[WC] silver aluminum telluride AgAlTe2 (Pmn2_1, orthorhombic): density of states within about 0.4 eV of the Fermi level = 0.060 states/eV per atom
[BEEF-vdW] Ta3Ge (I-4), -1.5% biaxial strain in the (001) plane: density of states within about 0.4 eV of the Fermi level = 0.646 states/eV per atom
[PBEsol] potassium vanadium bromide KV2Br6 (P-31m, trigonal), AFM, alternating (0001) planes: density of states within about 0.4 eV of the Fermi level = 0.690 states/eV per atom, largest spin moment on one atom = 2.178 μB, energy relative to the ferromagnetic start = 1.69 meV per V atom
[AM05] CoHgF2 (R-3m), spins up-up-down-down: density of states within about 0.4 eV of the Fermi level = 0.817 states/eV per atom, largest spin moment on one atom = 2.442 μB, energy relative to the parallel start = 133.8 meV per Co atom
[HISS] ZrMn6GaPb5 (P-6m2), on the lattice of ZrMn6GaGe5: density of states within about 0.4 eV of the Fermi level = 0.436 states/eV per atom, spin polarisation near the Fermi level = -22.62 %, largest spin moment on one atom = 3.240 μB
[SCAN+rVV10] Ti2Se3Te (P-6m2, hexagonal): density of states within about 0.4 eV of the Fermi level = 0.559 states/eV per atom
[WC] Mn2Fe2PtNi3 (C2/m): density of states within about 0.4 eV of the Fermi level = 0.917 states/eV per atom, largest spin moment on one atom = 2.938 μB
[PBEsol] Ba-Mg-Zn-In compound Ba6MgZn2In3 (Immm, orthorhombic): density of states within about 0.4 eV of the Fermi level = 0.750 states/eV per atom